First-principles data

With SevenNet-l3i5 (machine-learned potential), we obtain for Ag₂Pt₂AlGa [Pm, monoclinic] an atomic volume of 16 Å^3/atom. With hybrid DFT (HSE06), we obtain for the Zn<sub>Al</sub> defect in orthorhombic GdAlO<sub>3</sub> (sublattice concentration 1/8) a substitution energy of 7.1 eV. With DFT (r2SCAN), we obtain for MoAu<sub>2</sub> [Cmcm] a lattice parameter a of 8.539 Å, a lattice constant b of 5.012 Å, a lattice constant c of 4.693 Å, a density of 16.20 g/cm^3, an average distance from each atom to its closest neighbor of 2.752 Å and an average distance d<sub>avg</sub> from Mo to the 12 nearest atoms of 2.861 Å. With hybrid DFT (HSE06), we obtain for a thin (100)-oriented layer of KGeF<sub>3</sub> (around 14 Å in thickness, indices relative to the ordered structure's axes, outermost K exchanged for Na) a theoretical energy gap of 4.4 eV. Calculations on AgAl<sub>7</sub> [Fm-3m] with DFT (PBEsol) yield an electronic DOS in a window of about ±0.4 eV centered on the Fermi energy of 0.365 states/eV per atom. Calculations on the (010) surface of Ga4NP2As [Cm] (3.7 Å film) with DFT (PBEsol) yield an ionization potential (IP) of 5.7 eV. With AM05, we obtain for the Ti<sub>Co</sub><sup>×</sup> defect in TiCoSn [P6<sub>3</sub>/mmc] (36-atom supercell, elemental reference states) (remark: doubtful: it includes the strain energy of another functional's geometry) a defect formation enthalpy ΔH<sub>f</sub> of 0.3 eV. With OFR2, we obtain for Cd substituting for Au in Sr2AuGe3 [Fmmm] (1 in 4) an electronic DOS in a window of about ±0.4 eV centered on the Fermi energy of 0.267 states/eV per atom. With LDA (VWN), we obtain for the Bi<sub>Au</sub> defect in L12 AuCu<sub>3</sub> (sublattice concentration 1/8) an electronic DOS in a window of about ±0.4 eV centered on the Fermi energy of 0.289 states/eV per atom. Calculations on Zr<sub>3</sub>MoW [Cmcm] with hybrid DFT (HSE06) (remark: doubtful: it includes the strain energy of another functional's geometry) yield a ΔH<sub>f</sub> of 0.2 eV atom⁻¹. Calculations on the (100) face of VP [I4<sub>1</sub>md] (d<sub>slab</sub> = 14.1 Å) with DFT (r2SCAN) yield an average distance from each atom to its closest neighbor of 2.344 Å, a distance between the top and bottom atomic planes of the slab of 12.71 Å and a minimum distance between any two atoms of 2.228 Å. Calculations on Ti<sub>4</sub>SnC<sub>2</sub>Se [P-6m2] with r²SCAN+rVV10 yield a ΔH<sub>f</sub> of -1.1 eV atom⁻¹.